Calculated properties

PBE+D3(BJ) run on AlB₃N₄ [Imm2], at 4 GPa (remark: doubtful) finished: hole effective mass (harmonic mean over directions) = 1.107 m_e
r2SCAN+D3(BJ) run on In₃GaTe₂Se₂ [P3m1] finished: hole effective mass (harmonic mean over directions) = 0.194 m_e
GLLB-SC run on NaInO₂ [R3̄m], +2.4% biaxial strain in the (0001) plane (remark: doubtful) finished: hole effective mass (harmonic mean over directions) = 2.107 m_e
DFT (PBE) run on LaScAl₂O₆ [P4/mmm] (remark: doubtful) finished: hole effective mass (harmonic mean over directions) = 1.398 m_e
DFT (LDA) run on Sc2Ge2Te5 [P-3m1] finished: hole effective mass (harmonic mean over directions) = 0.531 m_e
DFT (r2SCAN) run on thortveitite-type Mg₂As₂O₇ finished: hole effective mass (harmonic mean over directions) = 1.387 m_e
WC run on MgGeO₂ [P4/nmm] (remark: doubtful) finished: hole effective mass (harmonic mean over directions) = 1.342 m_e
DFT (PBEsol) run on CdSbGaS₄ [I4̄] finished: hole effective mass (harmonic mean over directions) = 0.805 m_e